Simulation summary

| Crystal | Space group | Case | Theory | Remark | Result |
|---|---|---|---|---|---|
| cubic Ta₃Li | Pm3̄n, No. 223 | - | optB86b-vdW | - | density of states within about 0.2 eV of the Fermi level 1.204 states/eV per atom |
| MnCoNi6 | R-3m | - | PBEsol | - | density of states within about 0.2 eV of the Fermi level 1.358 states/eV per atom; spin polarisation near the Fermi level -37.24 %; largest spin moment on one atom 3.114 μB |
| tetragonal Sr₂TiNbO₆ | P4/mmm, No. 123 | (001)-plane biaxial strain: -3% | PBE | - | density of states within about 0.2 eV of the Fermi level 0.194 states/eV per atom; energy relative to the unstrained cell 30.12 meV/atom; mean in-plane stress, positive in tension -13.17 GPa |
| orthorhombic Hf₄ZrC₂N₃ | Imm2, No. 44 | (001)-plane biaxial strain: -0.5% | TPSS | - | density of states within about 0.2 eV of the Fermi level 0.264 states/eV per atom |
| monoclinic InAlNSb | Cm, No. 8 | (010)-plane biaxial strain: -1% | PBEsol | doubtful | density of states within about 0.2 eV of the Fermi level 0.228 states/eV per atom; energy relative to the unstrained cell 1.072 meV/atom |
| WMo₂ReSe₈ | - | sheet, cell parameters taken from WMo₂ReS₈ | PBEsol | - | density of states within about 0.2 eV of the Fermi level 0.466 states/eV per atom |
| cubic In | Im3̄m, No. 229 | - | LDA | - | density of states within about 0.2 eV of the Fermi level 0.473 states/eV per atom; mean Fermi velocity 14.60 10⁵ m/s |
| LuVCd | I4mm | on the lattice of ScVCd | AM05 | - | density of states within about 0.2 eV of the Fermi level 0.672 states/eV per atom; mean Fermi velocity 3.426 10⁵ m/s |
| orthorhombic CsNSe | Amm2, No. 38 | - | LDA | - | density of states within about 0.2 eV of the Fermi level 0.803 states/eV per atom; mean Fermi velocity 3.482 10⁵ m/s |
| C54 TiSi₂ | Fddd, No. 70 | (001)-plane biaxial strain: +1.5% | WC | - | density of states within about 0.2 eV of the Fermi level 0.365 states/eV per atom; energy relative to the unstrained cell 6.429 meV/atom; mean in-plane stress, positive in tension 4.684 GPa |
| WCrSiN | Pmm2 | on the lattice of WMoSiN | r2SCAN+rVV10 | - | density of states within about 0.2 eV of the Fermi level 0.553 states/eV per atom; mean Fermi velocity 2.897 10⁵ m/s; spin polarisation near the Fermi level 22.07 %; largest spin moment on one atom 2.205 μB |
| hexagonal CaZn₂ | P6/mmm, No. 191 | at p = 3 GPa | PBEsol | - | density of states within about 0.2 eV of the Fermi level 0.654 states/eV per atom; mean Fermi velocity 5.892 10⁵ m/s |
| cubic Be₄ReGa | F4̄3m, No. 216 | uniaxial [111] strain of +3%, laterally clamped | PBE | - | density of states within about 0.2 eV of the Fermi level 0.527 states/eV per atom |
| rhombohedral CdCu₄S₅ | R3m, No. 160 | - | PBEsol | - | density of states within about 0.2 eV of the Fermi level 0.715 states/eV per atom |
| orthorhombic HfTiGe₂Si₂ | F222, No. 22 | (001)-plane biaxial strain: +2.4% | PBE | - | density of states within about 0.2 eV of the Fermi level 0.362 states/eV per atom; energy relative to the unstrained cell 12.42 meV/atom; mean in-plane stress, positive in tension 5.045 GPa |
| orthorhombic GaBAsSb | Pmm2, No. 25 | +3% strain applied along the [100] axis | LDA | doubtful | density of states within about 0.2 eV of the Fermi level 0.055 states/eV per atom |
| orthorhombic LaCoO₂S | Pmm2, No. 25 | - | LDA+U | - | density of states within about 0.2 eV of the Fermi level 0.269 states/eV per atom; spin polarisation near the Fermi level 45.28 %; largest spin moment on one atom 1.945 μB |
| simple cubic Sn | - | - | WC | - | density of states within about 0.2 eV of the Fermi level 0.588 states/eV per atom; mean Fermi velocity 13.32 10⁵ m/s |
| Pt3CoGeSi3 | Pm | - | optB88-vdW | - | density of states within about 0.2 eV of the Fermi level 0.306 states/eV per atom |
| orthorhombic FeMnLiNi | Pmmm, No. 47 | - | PBE | - | density of states within about 0.2 eV of the Fermi level 0.767 states/eV per atom; mean Fermi velocity 2.933 10⁵ m/s; spin polarisation near the Fermi level -60.28 %; largest spin moment on one atom 3.446 μB |
| monoclinic Fe₅Pt₂Ni₃ | P2/m, No. 10 | at p = 8 GPa | PBEsol | - | density of states within about 0.2 eV of the Fermi level 0.654 states/eV per atom; spin polarisation near the Fermi level -30.95 %; largest spin moment on one atom 2.609 μB |
| NiAs-type MoN | P6₃/mmc, No. 194 | - | PBEsol | - | density of states within about 0.2 eV of the Fermi level 0.826 states/eV per atom; mean Fermi velocity 3.613 10⁵ m/s |
| tetragonal Nb₂SiC | P4/mmm, No. 123 | - | PBE | - | density of states within about 0.2 eV of the Fermi level 0.528 states/eV per atom; mean Fermi velocity 5.645 10⁵ m/s; shear modulus (Hill average) 110.3 GPa; Young's modulus (Hill average) 278.8 GPa; elastic constant C11 343.5 GPa; elastic constant C12 175.0 GPa |
| trigonal ZrPt₂SeTe₅ | P3m1, No. 156 | - | PBE | - | density of states within about 0.2 eV of the Fermi level 0.286 states/eV per atom |
| tetragonal Li₂FeTe₂ | P4̄m2, No. 115 | (001)-plane biaxial strain: -1% | PBEsol | not the ground state | density of states within about 0.2 eV of the Fermi level 0.900 states/eV per atom; spin polarisation near the Fermi level -81.28 %; largest spin moment on one atom 3.198 μB; energy relative to the unstrained cell 0.679 meV/atom; mean in-plane stress, positive in tension -0.405 GPa |
| EuSrVO4 | I4mm | -1% uniaxial strain along [100] | PBEsol | doubtful | density of states within about 0.2 eV of the Fermi level 0.772 states/eV per atom; spin polarisation near the Fermi level 90.92 % |
| trigonal TaWCN | P3m1, No. 156 | - | PBE | - | density of states within about 0.2 eV of the Fermi level 0.224 states/eV per atom; mean Fermi velocity 4.391 10⁵ m/s |
| tetragonal Ba₃Hf₃Al₂ | P4̄m2, No. 115 | - | SCAN | - | density of states within about 0.2 eV of the Fermi level 1.118 states/eV per atom |
| hexagonal VMoN₂ | P6₃/mmc, No. 194 | cell parameters taken from CrMoN₂ | PBEsol | - | density of states within about 0.2 eV of the Fermi level 0.302 states/eV per atom |
| trigonal NbSnS₂Se₂ | P3m1, No. 156 | - | PBE | - | density of states within about 0.2 eV of the Fermi level 0.404 states/eV per atom |
| Pb2BiTaO6 | P4/mmm | - | RPBE | - | density of states within about 0.2 eV of the Fermi level 0.122 states/eV per atom |
| Cu3Au-type ScPt₃ | - | - | PBE | - | density of states within about 0.2 eV of the Fermi level 0.654 states/eV per atom; mean Fermi velocity 3.964 10⁵ m/s |